Computed values

Compound & Symmetry & System & Functional & Result \\
\hline
Fe$_{2}$Co$_{3}$Ge & P$\bar{3}$m1 & neutral Ge monovacancy ($\mathrm{V_{Ge}}$), 36 atoms per supercell & r²SCAN & mean outward displacement of first-shell atoms from the defect site -0.025 angstrom; largest displacement magnitude among host-lattice atoms 0.035 angstrom \\
PtTl2Cl5Br(100) surface & I4mm & thickness t = 6.9 Å & r2SCAN+rVV10 & conduction band minimum below the vacuum level 5.29 eV \\